* one Cr atom on free-standing monolayer 1H-MoTe2 with one Mo vacancy, where it lands: r²SCAN+rVV10 Bader partial charge of chromium 0.80 e, Hirshfeld magnetic moment of Cr 3.86 Bohr magnetons, net magnetic moment (spin) 2 Bohr magnetons, shortest Cr–Te interatomic distance 2.54 angstrom
* cubic RhAl in Pm-3m, No. 221, chromium on a rhodium site at an antiphase domain boundary lying on (110), fault vector 1/2[1-11], slid laterally off the ideal configuration: r2SCAN meta-GGA Bader charge on Cr at the site closest to the fault plane 0.24 e, shortest interatomic distance from Cr at the site adjacent to the fault plane (closest site) 2.646 angstrom, chromium Bader net charge away from the fault (bulk-like site) 0.11 e, dNN(Cr) far from the fault 2.624 angstrom, relaxation volume at a bulk-like site far from the fault plane 2.0 Å³
* Cu in Fm-3m, cleavage through a sheet of Cr on Cu sites in the (111) plane, 4.52 Cr per nm² or 1 per 4 primitive cells of the plane, neutral cell, cut between atomic planes 2.06 Å apart, with Cr in the crystal before cleaving: r2SCAN meta-GGA partial charge on chromium from Bader analysis 0.73 e, d_min(Cr-Cu) 2.527 angstrom, Cr magnetic moment 3.21 Bohr magnetons, length increase ΔL perpendicular to the sheet 0.10 angstrom
* hexagonal Ru in P63/mmc, No. 194, Cr_Ru at the (0001) I1 stacking fault: r2SCAN meta-GGA Bader charge on Cr at the site closest to the fault plane 0.86 e, shortest interatomic distance from Cr at the site adjacent to the fault plane (closest site) 2.661 angstrom, chromium Bader net charge away from the fault (bulk-like site) 0.86 e, dNN(Cr) far from the fault 2.621 angstrom, relaxation volume at a bulk-like site far from the fault plane -1.0 Å³